orthorhombic Cu₃AsS₄ by r²SCAN => net magnetic moment 0.00 μB/atom
monoclinic Na₄(O₂)(OH)₂ in Cm by r²SCAN => net magnetic moment 0.00 μB/atom
MgInAlO4 in C2/m by r²SCAN => net magnetic moment 0.00 μB/atom
orthorhombic PbLaO₂Br in Cmcm by r²SCAN+rVV10 => net magnetic moment 0.00 μB/atom
monoclinic CaLa₂PtGe₂ in C2/m by r²SCAN => net magnetic moment 0.00 μB/atom
hexagonal AcPd₂Ga₃ in P6/mmm by r²SCAN => net magnetic moment 0.00 μB/atom
orthorhombic ScCo₂SiC in Cmcm by r²SCAN => net magnetic moment 0.00 μB/atom
tetragonal ThRu₂Si₂ in I4/mmm by r²SCAN => net magnetic moment 0.00 μB/atom
orthorhombic Cu₃BrCl₂ in Imm2 by r²SCAN => net magnetic moment 0.00 μB/atom
hexagonal YOs₃B₂ in P6/mmm by PBE => net magnetic moment 0.00 μB/atom
tetragonal Ba₂As in I4/mmm by r²SCAN+rVV10 => net magnetic moment 0.00 μB/atom
monoclinic SrNI in C2/m by vdW-DF-cx => net magnetic moment 0.00 μB/atom
tetragonal K₄O(SO₄) in I4̄ by r²SCAN => net magnetic moment 0.00 μB/atom
tetragonal SrLu₄Rh₅ in P4/mmm by PBE => net magnetic moment 0.00 μB/atom
cubic Pd₃TlH in Pm3̄m by r²SCAN+rVV10 => net magnetic moment 0.00 μB/atom
tetragonal CaMn₄Al₈H in I4/mmm by r²SCAN => net magnetic moment 0.00 μB/atom